According to RPBE ΔSCF on r2SCAN+rVV10 geometries, a Cr atom (bonded to 6 C) of intact adsorbed Cr(CO)6 on clean (110) surface of NiAl (surface coverage 1.08 nm⁻²) (remark: its lab check passed, but had no case like this; its calibration, in a metal, may not carry over; at best metastable, as a reacted form is lower; less sure for a transition metal in a compound) has a BE(Cr 2p3/2) relative to the Fermi edge with single-line experimental calibration of 574.97 eV.
At the rev-vdW-DF2 level, the reaction Ru(Me-amd)2(CO)2* → Ru(Me-amd)(CO)2* + Me-amd* on Ru/Si-terminated CsCl-type RuSi(110) (Me-amd: N,N'-dimethylacetamidinate) (remark: this method puts whole depositions too far uphill) shows a reaction energy relative to isolated adsorbed species, without coadsorbate interactions of -2.96 eV.
At the CCSD(T)//PBE0-D3(BJ) level, the gas-phase reaction AlMe2(iBu) → AlHMe2 + Me2C=CH2 (remark: not checked against measurements) shows a reaction enthalpy at 298 K of 101.4 kJ/mol.
According to rev-vdW-DF2, IrH(CO)3 on the (111) surface of iridium has a net charge of the adsorbed species by Bader analysis of -0.04 e, a ΔΦ_ads at an area of 1.03 nm² per adsorbate of 0.00 eV and a highest harmonic wavenumber of the adsorbate of 2053 cm-1.
According to r2SCAN+rVV10, the reaction MoOF4 → MoOF3* + F* on Cu2O(100) surface bearing 5.6 bridging OH groups per nm², representing the native oxide of copper (surface cell area 1.43 nm²) (remark: this method missed its lab check on barriers; a lower path may exist; an electron probably moves on adsorption) has an activation barrier from the adsorbed state of 0.96 eV.
According to HSE06 on r2SCAN+rVV10 geometries, a free-standing Hf0.5Zr0.5O2 slab (parent phase: monoclinic P21/c, orientation: (100), cation layers: 6) (ordered in alternate Hf and Zr planes, lattice relaxed in the film plane, areas from the initial cut, zero adsorbate coverage) (remark: this method missed its lab check; the k-mesh can miss a band edge) has a bulk-referenced ionization potential (average of the two surfaces) of 8.58 eV.
At the LAK on r2SCAN geometries level, a Zn atom (bonded to 5 O; to 4 O without the defect; 2.77 Å from the defect) at interstitial H (charge +1; as a hydroxyl; nearest metals Ga at 2.4 Å, In at 2.6 Å, Zn at 2.8 Å, Ga at 3.2 Å and Zn at 3.3 Å) in low-density amorphous InGaZnO4 (4.75 g/cm³) (remark: such values missed their lab check; a learned potential made the glass) shows an electric quadrupole interaction constant C_Q(⁶⁷Zn) of 43.9 MHz.
At the r2SCAN with a full core hole level, an O atom (neighbours In at 2.08 Å (which has 5 O), In at 2.16 Å (6 O), In at 2.17 Å (6 O), In at 2.50 Å (6 O)) in amorphous In-Ga-Zn oxide (In:Ga:Zn = 4:1:1) (defect-free, quenched sample 2, 1 eV broadening, energy scale calibrated to ZnO's measured peak) (remark: not checked against measurements; a learned potential made the glass) shows a peak absorption cross section at the oxygen K edge (1st peak out of 2) of 0.99 Mb and an O K-edge XAS peak cross-section (peak 2 of 2) of 0.76 Mb.
According to RPBE//r2SCAN+rVV10, the reaction BH3(g) → BH2* + H* (dissociative adsorption; BH2 goes to the Ge atom and H to the Si atom) at the two atoms of one dimer (bare Si and bare Ge) on unpassivated, adsorbate-free Si(001) surface, 2×1 (2.36 nm² supercell) (remark: not checked against measurements) has a ΔE_ads before reaction (negative if bound) of -1.26 eV.
According to r2SCAN-D4//ωB97X-D3(BJ), the gas-phase dissociative electron attachment e⁻ + Ta(NMe2)2 → Ta(NMe2) + NMe2⁻ (remark: not checked against measurements) has a 0 K thermochemical threshold energy of 3.29 eV.
At the DFT-PBEsol level, As migration by the interstitial mechanism in beta-Ga2O3 (C2/m) (path: the lowest for long-range travel along one line, charge +3) (remark: not checked against measurements) shows an activation energy for migration of 0.57 eV.
According to optB86b-vdW on r2SCAN geometries, Ag diffusion via vacancies in Ti5Si3 (P63/mcm) (substitutional on the Ti site, paired with V_Ti) (remark: not checked against measurements; activation energies built on it missed their lab check) has an activation energy for migration in the [001] direction of 2.69 eV, an upper limit on the migration energy for diffusion in all three dimensions of 3.14 eV and a highest saddle-point energy for solute jumps, relative to the most stable solute–vacancy pair of 1.32 eV.
According to r2SCAN+rVV10 + harmonic transition-state theory on rescaled r2SCAN geometries and vibrations, S migration by the interstitial mechanism in Al3Sc (Pm-3m) (under 1 bar of S2, as if the solution stayed dilute and no compound formed) (remark: not checked against measurements) has a log10 permeability in atoms/(m·s) at 100 °C of -12.8, a log10 permeability in atoms/(m·s) at 400 °C of 0.7 and a log10 permeability in atoms/(m·s) at 800 °C of 7.1.
At the hybrid DFT (HSE06) level, the Zr_Al–H_i pair in w-AlN (most stable geometry for each charge state) (remark: not checked against measurements) shows a Fermi level above E_V at which the stable charge state changes between 0 and -1, for a hydrostatic volume change of -1.5% of 5.137 eV, a Fermi level above E_V at which the stable charge state changes between 0 and -1, for a hydrostatic volume change of +1.5% of 5.064 eV, a CTL (0/-1) referenced to the valence band edge, -2% in-plane biaxial strain on (001) of 5.438 eV, a CTL (0/-1) referenced to the valence band edge, +2% in-plane biaxial strain on (001) of 4.762 eV, a (0/-1) charge transition level above the VBM at -1% strain under uniaxial stress along [100], most favorable defect orientation of 5.180 eV and a (0/-1) charge transition level above the VBM at +1% strain under uniaxial stress along [100], most favorable defect orientation of 5.042 eV.
According to a collision-limit estimate on CCSD(T)//PBE0-D3(BJ), the gas-phase reaction Ag(hfac)(vtms) → Ag(hfac) + SiMe3(vinyl) (hfac: hexafluoroacetylacetonato, vtms: vinyltrimethylsilane) (remark: not checked against measurements) has a common logarithm of an upper bound on the high-pressure-limit rate constant in s⁻¹ at 200 °C of 4.7, a common logarithm of an upper bound on the high-pressure-limit rate constant in s⁻¹ at 300 °C of 7.3 and a common logarithm of an upper bound on the high-pressure-limit rate constant in s⁻¹ at 400 °C of 9.1.
At the RPBE on rescaled r2SCAN geometries level, a free-standing 0.75 nm thick (100) film of RuAl (Pm-3m) (5 atomic layers, both faces Al-terminated, 300 K, current along [010]) (remark: not checked against measurements) shows a conductance per unit width in the ballistic limit (Fermi energy shifted by -0.2 eV) of 6.15 G₀/nm, a conductance per unit width in the ballistic limit (Fermi energy shifted by -0.1 eV) of 5.31 G₀/nm, a conductance per unit width in the ballistic limit (Fermi energy shifted by +0.1 eV) of 4.52 G₀/nm and a conductance per unit width in the ballistic limit (Fermi energy shifted by +0.2 eV) of 4.26 G₀/nm.
According to transition-state theory with Eckart tunneling on PBE0-D3(BJ)//ωB97X-D3(BJ), the gas-phase reaction CoCp2 + Si(OH)4 → Co(OSi(OH)3)Cp + CpH (second reactant: a molecular model of a silanol, in a model with no Si-H; surface modeled: silica) (remark: not checked against measurements; needs a change of spin, so may be far slower) has a decadic logarithm of the limiting high-pressure rate constant k_∞ in cm³ molecule⁻¹ s⁻¹ at 100 °C on the quartet potential energy surface of -19.9, a decadic logarithm of the limiting high-pressure rate constant k_∞ in cm³ molecule⁻¹ s⁻¹ at 200 °C on the quartet potential energy surface of -18.7, a decadic logarithm of the limiting high-pressure rate constant k_∞ in cm³ molecule⁻¹ s⁻¹ at 300 °C on the quartet potential energy surface of -17.8 and a decadic logarithm of the limiting high-pressure rate constant k_∞ in cm³ molecule⁻¹ s⁻¹ at 400 °C on the quartet potential energy surface of -17.3.
According to r2SCAN+rVV10, adsorbed MoO2Cl2 on a bare monoclinic ZrO2 (-111) surface (not dissociated, surface concentration 0.75E14 cm-2) (remark: at best metastable, as a reacted form is lower in r2SCAN+rVV10) has a surface preparation energy (distortion to the adsorption geometry) of 2.78 eV, an adsorbate preparation energy of 3.03 eV, an E_int between the deformed adsorbate and surface of -8.77 eV, a nonlocal correlation contribution to the adsorption energy (dispersion) of -0.57 eV, a ΔZPE of adsorption of 0.05 eV and a highest harmonic vibrational frequency of the adsorbate of 1024 cm-1.
According to HSE06 ΔSCF on r2SCAN geometries, a Ga atom (neighbours O at 1.86, 1.87 and 1.89 Å; H at 1.64 Å; nearest metal Ga at 3.22 Å; 1.64 Å from the defect) at an O vacancy holding two H (charge +2; as one H on metal and a hydroxyl; the missing O was bonded to 1 In and 3 Ga; nearest metals Ga at 1.9 Å, Ga at 2.2 Å, Ga at 2.3 Å, In at 2.5 Å and Ga at 3.6 Å) in amorphous In-Ga oxide (In:Ga = 1:5) (remark: not checked against measurements; a learned potential made the glass; without the cell's charged background, about 0.2 eV higher per unit of positive charge) has a XPS chemical shift ΔE_b of the Ga 2p level relative to its mean in the defect-free film of 0.52 eV.
At the B2GP-PLYP-D3(BJ)//ωB97X-D3(BJ) level, the reaction VO(OH)2(g) + e⁻ → VO(OH)⁺(g) + OH⁻(g) + e⁻ (remark: not checked against measurements) shows a 0 K thermochemical threshold energy of 10.95 eV.
At the HSE06 on r2SCAN geometries level, a Ga atom (neighbours O at 1.82, 1.87, 2.06 and 2.34 Å; H at 1.55 Å; nearest metal Ga at 2.87 Å; 1.55 Å from the defect) at an O vacancy holding two H (charge 0; as two H on metals; the missing O was bonded to 1 In and 2 Ga; nearest metals Ga at 1.9 Å, Ga at 2.0 Å, In at 2.3 Å, In at 3.2 Å and Ga at 3.2 Å) in amorphous indium-gallium oxide (3:1 In:Ga) (remark: such values missed their lab check; a learned potential made the glass; the sign means little, as η is near 1) shows a ⁷¹Ga quadrupole coupling C_Q (eQV_zz/h) of -35.0 MHz and an asymmetry parameter of the nuclear quadrupole interaction of 0.91.
At the B2GP-PLYP-D3(BJ)//ωB97X-D3(BJ) level, the dissociation of SnHI into SnH and I in the gas phase (remark: not checked against measurements) shows a bond cleavage energy at 0 K of 2.75 eV.
At the r2SCAN+rVV10 level, a surface F atom (bonded to In of the adsorbate; 1.1 Å below the adsorbate-free surface's top heavy atom) beside reacted InMe3 (split into C2H6FIn (with F from the slab, with no bond to the surface) and CH3 (on Si)) on Si(100)-(2×1) with two F atoms per dimer, one at each end (surface coverage 0.85 nm⁻²) (remark: other products may be lower) shows a F(surface)-In(adsorbate) bond distance of 2.11 Å.
At the optB88-vdW//rev-vdW-DF2 level, the Rh(CH3)(PF3)2 + H → Rh(PF3)2 + CH4 reaction with all species adsorbed on Rh(211) (remark: this method puts whole depositions too far uphill) shows a reaction energy relative to isolated adsorbed species, without coadsorbate interactions of -0.59 eV.
According to optB86b-vdW, a 5-layer stack of WS2 in AbA CaC AbA BaB AbA stacking (stacking written from the bottom layer up, anion sites capitalized) (remark: not checked against measurements) has a VBM relative to the vacuum level above of -5.349 eV and a vacuum-aligned CBM (top-side vacuum reference) of -4.245 eV.
At the r2SCAN+rVV10//rev-vdW-DF2 level, CH3CO on the (0001) surface of ruthenium (remark: the same calculation in rev-vdW-DF2 missed its lab check) shows a formation energy (gas-phase references: CH4, H2O, H2) of 1.53 eV.
According to transition-state theory on optB88-vdW//r2SCAN+rVV10, tricarbonyl(trimethylenemethane)ruthenium adsorbed on a full inhibitor layer of butanethiol (bound by BuSH + OH* → C4H9S* + H2O; 2.7 per nm²), less one molecule per cell, on amorphous TiO2 with 4.1 OH/nm² (1.46 nm² surface unit cell, gas-phase pressure of 10 Pa) (remark: not checked against measurements; one patch of a glass that a learned potential made; with estimated vibrations) has a log10(θ) at adsorption-desorption equilibrium for the intact molecule, 250 °C, reactions ignored of -6.9.
According to ωB97M-V//ωB97X-D3(BJ), the gas-phase dissociative electron attachment e⁻ + ZrCl2(NMe2)2 → ZrCl(NMe2)2 + Cl⁻ (remark: not checked against measurements) has a 0 K thermochemical threshold energy of 1.65 eV.
At the ωB97M-V without VV10//ωB97X-D3(BJ) level, gaseous Ir(MeCp)(C2H4) (name: (ethylene)(methylcyclopentadienyl)iridium) shows a molecular dipole moment of 1.85 D.
According to PBE0-D3(BJ)//ωB97X-D3(BJ), the reaction AlCl2(OCH2CF3)(g) + e⁻ → AlCl2⁺(g) + OCH2CF3(g) + 2e⁻ (remark: not checked against measurements) has a 0 K thermochemical threshold energy of 12.67 eV.
At the optB88-vdW//rev-vdW-DF2 level, the Ir(C2H5)F5* fragmentation step giving IrF5* + C2H5* on an IrAl(110) slab with an Al/Ir mixed termination (remark: this method puts whole depositions too far uphill) shows a reaction energy relative to isolated adsorbed species, without coadsorbate interactions of -1.16 eV.
According to B2GP-PLYP-D3(BJ)//ωB97X-D3(BJ), gaseous Ta(OEt)2 (name: diethoxotantalum) (remark: not checked against measurements; a ground state's spin is unsure) has a first vertical ionization energy of 6.62 eV and an IE_ad of 6.45 eV.